Calculated properties

| Formula | Case | Theory | Remark | Result |
|---|---|---|---|---|
| cleavage of chlorine from surface-bound SiClI$_{3}$, with SiI$_{3}$ and Cl both staying adsorbed, on CoSi$_{2}$(111) terminated by silicon | - | harmonic transition-state theory on RPBE//rev-vdW-DF2 | the reactant is unbound in this method, so this means little | decadic logarithm of the forward rate coefficient in s⁻¹ at 200 °C 2.7; decadic logarithm of the forward rate coefficient in s⁻¹ at 300 °C 4.6; decadic logarithm of the forward rate coefficient in s⁻¹ at 400 °C 5.9 |
| amorphous InGaZnO4 | O atom (neighbours Ga at 1.84 Å (which has 4 O), Zn at 1.99 Å (4 O), In at 2.16 Å (5 O); 2.35 Å from the defect) at an O vacancy holding one H (charge +1; as H on metal; the missing O was bonded to 1 In, 1 Ga and 2 Zn; nearest metals Zn at 2.1 Å, Ga at 2.1 Å, In at 2.1 Å, Zn at 2.3 Å and Zn at 3.3 Å) | LAK on r2SCAN geometries | such values missed their lab check; a learned potential made the glass; the sign means little, as η is near 1 | ¹⁷O quadrupole coupling constant (C_Q) 4.56 MHz; quadrupolar asymmetry 0.92 |
| the reaction SiH2Cl2* → SiH2Cl* + Cl* on Rh(211) | - | RPBE//rev-vdW-DF2 | it probably has a faster way to split; the saddle is mainly another motion than the bond's breaking; further bonds break past the saddle; the reactant is unbound in this method, so this means little | E$_{a}$ from the adsorbed reactant 0.07 eV |
| gas-phase dissociative ionization e⁻ + Sb(OEt) → Sb⁺ + OEt + 2 e⁻ | - | CCSD(T)//ωB97X-D3(BJ) | not checked against measurements; an atom's spin-orbit lowering may be too small; a structure keeps a stray imaginary mode | thermodynamic threshold energy at 0 K 11.16 eV |
| 4H-silicon carbide | S$_{C}$–O$_{i}$ center, 4H polytype, charge 0, Cs symmetry, atom: the defect's O, with 3 Si as neighbours | r2SCAN | the structure may be metastable in r2SCAN | single-atom spring constant k$_{max}$ along the stiffest direction with all other atoms clamped 35.0 eV/Å²; on-site IFC (intermediate axis, other atoms fixed) 27.7 eV/Å²; on-site force constant along the softest direction (all other atoms fixed) 11.7 eV/Å² |
| gas-phase dissociative electron attachment e⁻ + SeH(OiPr) → Se(OiPr) + H⁻ | - | PBE0-D3(BJ)//ωB97X-D3(BJ) | not checked against measurements | thermodynamic threshold energy at 0 K 2.26 eV |
| In-Ga-Zn oxide (amorphous, 1:1:2 metal atomic ratio) | In atom (bonded to 6 O; 3.69 Å from the defect) at an O vacancy holding two H (charge +2; as one H on metal and a hydroxyl; the missing O was bonded to 1 In, 1 Ga and 2 Zn; nearest metals In at 2.0 Å, Zn at 2.2 Å, Zn at 2.4 Å, Ga at 2.6 Å and Zn at 3.5 Å) | r2SCAN | not checked against measurements; a learned potential made the glass; includes a lasting rearrangement of the glass; without the cell's charged background, about 0.2 eV higher per unit of positive charge; with the core hole its sign may differ | initial-state chemical shift of the In 1s binding energy from its mean in the defect-free film 0.10 eV; initial-state In 1s core-level shift (CLS) from the same atom's binding energy in the pristine structure -0.03 eV |
| Si(100)-(2×1) surface with one NH$_{2}$ and one H per dimer (all NH$_{2}$ on the same side of the dimer row) | etch step (*Si)2(*SiH)Si(NH2) + H2O(g) + H2O(g) → (*Si)2(*SiH)Si(OH) + H2O(g) + NH3(g) (H2O replacing NH2, with a second H2O as the proton's relay), lateral cell size: 1.18 nm² | HSE06-D3(BJ)//r2SCAN+rVV10 with a ωB97M-V cluster correction | not checked against measurements | energy change on co-adsorbing the two unreacted molecules (negative means bound) -1.07 eV; ΔE$_{rxn}$ with reactants and products at infinite separation -0.41 eV; energy of reaction from infinitely separated reactants to surface-bound products prior to desorption -1.05 eV; energy to remove the two co-adsorbed product molecules to the gas phase 0.64 eV |
| clean Ru(0001) surface | band of the Ru-C stretch of CH bonded to two C and Ru (mixed with the Ru-N stretch of NH bonded to C and Ru; the lower in wavenumber of 2 such; one mode per cell) at the reacting site after the step aniline → NHPh* + H* (aniline dissociates at a bond to H), slab model with a cell area of 1.0 nm² | r2SCAN+rVV10 | not checked against measurements; the product may have lower forms | IR intensity per cell from the dynamic dipole normal to the surface 2.4 km/mol |
| CsCl-type RhZn | - | HSE06 | not checked against measurements | ballistic conductance per unit area across the (001) plane 1.06 ×10¹⁵ S/m²; ballistic conductance per unit area across the (110) plane 1.01 ×10¹⁵ S/m²; ballistic conductance per unit area across the (111) plane 1.01 ×10¹⁵ S/m²; orientation-averaged ballistic conductance per unit area 1.02 ×10¹⁵ S/m² |
| α-cristobalite SiO2(101) with 4.9 single silanols per nm² | reaction O-SiH2(NEt2)* + H2O → O-SiH2(OH)* + HNEt2 (co-reactant's ligand exchange; following O-H* + SiH2(NEt2)2 → O-SiH2(NEt2)* + HNEt2; the grafted Si is bonded to one O of the surface), 1.63 nm² cell | ωB97M-V//r2SCAN+rVV10 with a CCSD(T) cluster correction | r2SCAN+rVV10 missed its lab check on barriers; the saddle covers only part of the step | activation barrier relative to the adsorbed state 0.66 eV; relative energy of the transition state (zero = separated reactants) 0.02 eV; reverse activation barrier measured from the adsorbed final state 1.11 eV; overall barrier height, largest energy difference between any state and a later, higher one, counting desorption 0.85 eV |
| dissociation of adsorbed NO into adsorbed N and O on Al/Ni-terminated NiAl(110) | - | RPBE//rev-vdW-DF2 | not checked against measurements | reaction energy for separately adsorbed reactants and products -2.45 eV |